Simulation summary

Si(100)-(2×1), with one H on each dimer atom, etch step (*Si)2(*SiH)SiH + HCl(g) → (*Si)2SiHCl + *SiH2 (HCl breaking the Si-Si dimer bond; biaxially strained by +2%), 1.23 nm² cell | transition-state theory on HSE06-D3(BJ)//r²SCAN+rVV10 with a CCSD(T) cluster correction (remark: r2SCAN+rVV10 missed its lab check on barriers) | log10 of the reaction rate per free site in s⁻¹ from the gas phase at 1 Torr and 25 °C -21.3 | log10 of the reaction rate per free site in s⁻¹ from the gas phase at 1 Torr and 250 °C -10.8 | log10 of the reaction rate per free site in s⁻¹ from the gas phase at 1 Torr and 600 °C -5.1 | common logarithm of the rate coefficient in s⁻¹ for crossing the barrier from the adsorbed state at 25 °C -15.2
bare α-Al2O3(0001), surface Al atom (bonded to 3 O, and to S of the adsorbate; 0.3 Å above the adsorbate-free surface's top heavy atom) beside intact adsorbed H2S, coverage 0.73 per nm² | r²SCAN+rVV10 (remark: at best metastable, as a reacted form is lower) | min. Al-O bond distance 1.71 Å | maximum Al–O bond length 1.72 Å | d(Al–S_ads) 2.43 Å
dissociation of cyclic CH(SiH₂)CHCHCHCH* into (Cp)* + SiH₂* on Si-terminated NbSi₂(101̄2) | rev-vdW-DF2 | breaking Si-C bond distance at the TS 2.38 Å | magnitude of the TS imaginary frequency with the slab atoms held fixed 229 cm^-1 | total net Bader charge of the adsorbed species in the TS geometry -0.86 e | ZPE difference between transition state and initial state -0.06 eV
SiO₂(101) surface (α-cristobalite) bearing 4.9 OH/nm² as single silanols, reaction O-MoCl4* + H2S → O-MoCl3(SH)* + HCl (co-reactant's ligand exchange; following O-H* + MoCl5 → O-MoCl4* + HCl; the grafted Mo is bonded to one O of the surface), 1.63 nm² surface cell | transition-state theory on RPBE//r²SCAN+rVV10 (remark: r2SCAN+rVV10 missed its lab check on barriers; the products lie above the transition state) | log10 of the reaction rate per free site in s⁻¹ from the gas at 1 Torr and 100 °C -7.1 | log10 of the reaction rate per free site in s⁻¹ from the gas at 1 Torr and 200 °C -5.3 | log10 of the reaction rate per free site in s⁻¹ from the gas at 1 Torr and 300 °C -4.1 | log10 of the reaction rate per free site in s⁻¹ from the gas at 1 Torr and 400 °C -3.2
Ti-doped polar orthorhombic HfO₂ (Pca2₁) with Ti on 6.25% of cation sites, polar-phase (111) in-plane lattice, ε∥ = +2%, this phase in its lowest-energy epitaxial orientation, single quasirandom Hf₃₀Ti₂O₆₄ supercell | GGA-PBEsol (remark: not checked against measurements) | relative energy with respect to the ferroelectric Pca2_1 film 0.0 meV per formula unit
T-phase (P42/nmc) HfO₂ (112) film with 12 layers of metal ions and vacuum on both sides, indices in the a, b, c = 3.6, 3.6, 5.2 Å setting, adsorbate-free, no symmetry breaking allowed | r²SCAN+rVV10 (remark: not checked against measurements; keeps its phase only while its symmetry is held) | ⟨d_bond⟩ in cation layer 1 from the surface (both faces averaged) 2.076 Å | ⟨d_bond⟩ in cation layer 2 from the surface (both faces averaged) 2.124 Å | ⟨d_bond⟩ in cation layer 3 from the surface (both faces averaged) 2.118 Å | ⟨d_bond⟩ in cation layer 4 from the surface (both faces averaged) 2.151 Å | ⟨d_bond⟩ in cation layer 5 from the surface (both faces averaged) 2.147 Å | ⟨d_bond⟩ in cation layer 6 from the surface (both faces averaged) 2.138 Å
amorphous form of InGaZnO₄, O atom (bonded to 1 Ga and 2 Zn; 2.55 Å from the defect) at interstitial H (charge -1; as H on metal; nearest metals In at 1.9 Å, Ga at 2.0 Å, Zn at 2.6 Å, Ga at 3.1 Å and Zn at 3.4 Å) | LAK on r²SCAN geometries (remark: such values missed their lab check; a learned potential made the glass; usually not the lowest form at this charge) | ¹⁷O quadrupolar coupling constant C_Q 2.51 MHz
β-Si₃N₄(0001) (surface coverage per nm²: 6.0 Cl, 6.0 NH), reaction Mo(CO)6 → Mo(CO)5* + CO, lateral cell area 1.50 nm², under 10 Pa of gas | transition-state theory on r²SCAN+rVV10 (remark: this method missed its lab check on sticking probabilities) | Arrhenius activation energy for reaction from the adsorbed state (250 °C) 1.55 eV | log10 of the attempt frequency for reaction from the adsorbed state in s⁻¹ at 250 °C 13.5 | lg(k/s⁻¹) for the reaction starting from the adsorbed state, 250 °C -1.5 | log kb (base 10, backward reaction, s⁻¹) at 250 °C 8.5 | log10 of the reactive sticking coefficient at 250 °C -15.4
2H-MoS2 (P63/mmc) with As on 2.08% of the S sites (7.7×10²⁰ cm⁻³), bulk layered crystal, periodic array of neutral dopants, at the undoped r2SCAN+rVV10 lattice, no spin-orbit coupling | r²SCAN on r²SCAN+rVV10 geometries (remark: the same calculation in HSE06 missed its lab check) | hole conductivity effective mass 0.892 m₀ | intraband plasma frequency 1.09 eV
clean (110)-oriented RuAl surface, surface Ru atom (bonded to 6 Al and 4 Ru, and to F and Ta of the adsorbate; 0.1 Å above the adsorbate-free surface's top heavy atom; one of 2 alike) beside intact adsorbed TaF5, areal coverage of 1.00 per square nanometer | r²SCAN+rVV10 | min. Ru-Al bond distance 2.55 Å | maximum Ru–Al bond length 2.66 Å | shortest Ru–Ru bond length 2.89 Å | longest Ru–Ru bond 3.11 Å | d(Ru–F_ads) 2.26 Å | d(Ru–Ta_ads) 2.71 Å
Ni diffusion along the Σ7 (321)[-111] symmetric tilt grain boundary in bcc W | r²SCAN (remark: this method missed its lab check) | substitutional Ni energy relative to the most stable Ni site there 0.00 eV | energy difference between the Ni interstitial or interstitialcy and the most stable state of Ni there 0.33 eV
polar orthorhombic (Pca21) Hf0.5Zr0.5O2 with Si on 6.25% of the cation sites, (111) film at -2% biaxial strain, one quasi-random Hf15Zr15Si2O64 cell | r²SCAN+rVV10 | effective CN of O 3.1 | mean bond length around O 2.075 Å
amorphous In-Ga-Zn oxide (In:Ga:Zn = 5:1:3), O atom (bonded to 2 In and 1 Zn; to 3 In and 1 Zn without the defect; 2.37 Å from the defect) at an O vacancy (charge 0; the missing O was bonded to 3 In and 1 Ga; nearest metals In at 2.0 Å, In at 2.1 Å, In at 2.3 Å, Ga at 2.6 Å and In at 3.5 Å) | r²SCAN (remark: such values missed their lab check; a learned potential made the glass; it may ionize in a larger cell) | ¹⁷O quadrupolar coupling constant C_Q 4.66 MHz | quadrupole asymmetry parameter η 0.42
MoBr₄ adsorbed on Mo(110) with an I precoverage of 5.3 nm⁻², surface cell area 1.12 nm² | optB88-vdW//rev-vdW-DF2 (remark: the same calculation in rev-vdW-DF2 missed its lab check on clean surfaces; the layer rearranges into a higher form than its reference, and a lower one may exist; an adsorbed state may be short-lived; it may split as it lands) | ΔE_ads relative to the clean surface (positive = weaker adsorption) 3.26 eV
gas-phase reaction GaF3(thf) → GaF3 + THF, thf: tetrahydrofuran | a collision-limit estimate on r²SCAN-D4//PBE0-D3(BJ) (remark: not checked against measurements) | upper bound on log10(k∞/s⁻¹) at 200 °C 2.4 | upper bound on log10(k∞/s⁻¹) at 300 °C 5.1 | upper bound on log10(k∞/s⁻¹) at 400 °C 6.9
Ru_3 cluster on the clean α-MoO₃(010) surface, lowest total energy among the structures sampled, no cluster-surface reaction | rev-vdW-DF2 (remark: the same calculation in r2SCAN+rVV10 missed its lab check; may include a change of the surface itself; an atom lies within the surface) | energy to remove one atom from the cluster as an isolated adatom 0.80 eV
interstitial Cu in amorphous Y₂O₃, total charge +2, EF halfway between the band edges, sample mean over cells with the metal at each cell's lowest-energy site | DD-PBE0 on r²SCAN geometries (remark: not checked against measurements; a learned potential made the glass; the glass settled further in some cells) | solution energy referenced to the isolated Cu atom -2.78 eV
(0001) face of ruthenium with 25% of its hcp hollows filled by oxygen in a 2×2 superstructure, C atom (bonded to 2 H, C and Ru) of intact adsorbed RuCpEt(CO)2, areal coverage of 0.99 per square nanometer | PBEsol ΔSCF on r²SCAN+rVV10 geometries (remark: its lab check passed, but had no case like this; at best metastable, as a reacted form is lower) | C 1s core-level binding energy (CLBE, Fermi-level reference, aligned to one measured peak) 283.62 eV
4H-carborundum, interstitial rhodium atom (Rhᵢ), global-minimum configuration found for each charge state | r²SCAN (remark: not checked against measurements) | minimum principal component of the elastic dipole tensor for q = 0 (positive = expansive) 20.7 eV | median of the three elastic dipole tensor eigenvalues for the defect with charge 0 (positive when the crystal tends to expand) 24.8 eV | P1 in the 0 charge state (elastic dipole principal values ordered P1 ≥ P2 ≥ P3, positive for dilatation of the crystal) 32.9 eV
wurtzite BeO in P63mc, Ti on Be's site | HSE | Ti–O nearest-neighbour bond length for charge +2 1.79 Å | Δr(Ti) from the lattice site, q = +2 0.13 Å | Ti–O nearest-neighbour bond length for charge +1 1.83 Å | Δr(Ti) from the lattice site, q = +1 0.22 Å | Ti–O nearest-neighbour bond length for charge 0 1.95 Å | Δr(Ti) from the lattice site, q = 0 0.20 Å
gas-phase ion-pair formation e⁻ + HfH(NMe2)3 → HfH(NMe2)2⁺ + NMe2⁻ + e⁻ | ωB97M-V//ωB97X-D3(BJ) (remark: not checked against measurements) | thermodynamic threshold (T = 0 K) 9.57 eV
baddeleyite-type HfO₂ (P21/c) containing compensating V_O on 3.12% of the O sublattice and 6.25% Sr (cation basis) that fills in turn neighboring cation planes whose normal is the polar phase's b axis, fully relaxed Hf₃₀Sr₂O₆₂ supercell | r²SCAN+rVV10 | average Z*_Born(Sr) 2.61 e | average Z*_Born(Hf) 5.07 e | average Z*_Born(O) -2.54 e
aqueous conversion of [CuBr(H2O)4]⁺ (square pyramidal, doublet) to [CuBr(H2O)5]⁺ (octahedral, doublet), liquid water as the balancing species | ωB97M-V/SMD//B3LYP-D4 with 12 explicit outer waters and a learned potential's vibrations (remark: not checked against measurements; unsure by about 10 kJ/mol) | standard free energy change ΔG° at 25 °C 1.0 kJ mol⁻¹
niobium and nitrogen co-doped monoclinic HfO₂ (P21/c) with cation-site and anion-site dopant fractions of 3.12% and 1.56% respectively, relaxed lattice parameters and positions (zero stress), one Hf₃₁NbO₆₃N SQS, no configurational averaging | HSE (remark: not checked against measurements) | pseudocubic short-axis length 5.121 Å | median of the three pseudocubic lattice parameters 5.168 Å | maximum pseudocubic lattice parameter 5.302 Å